Simulation summary

LAK on r2SCAN geometries gives an O atom (bonded to 1 In, 2 Ga and 1 Zn; 3.01 Å from the defect) at an O vacancy holding one H (charge -1; as H on metal; the missing O was bonded to 2 In and 1 Ga; nearest metals In at 1.8 Å, Ga at 2.1 Å, In at 2.4 Å, In at 3.5 Å and Ga at 3.5 Å) in a-InGaZnO4 (cooling rate 270 K/ps) (remark: such values missed their lab check; a learned potential made the glass; it may ionize in a larger cell; metals trap two of the electrons, and in HSE06 such forms are almost never as stable as charge +1; the sign means little, as η is near 1) a quadrupole coupling C_Q of ¹⁷O of -1.10 MHz.
LAK on r2SCAN geometries predicts that an O atom (bonded to 4 In; 3.00 Å from the defect) at interstitial H (charge +1; as a hydroxyl; nearest metals In at 2.7 Å, In at 2.7 Å, In at 2.8 Å, In at 3.1 Å and In at 3.3 Å) in amorphous In2O3 (remark: such values missed their lab check; a learned potential made the glass; includes a lasting rearrangement of the glass) has a quadrupole coupling C_Q of ¹⁷O of -3.13 MHz.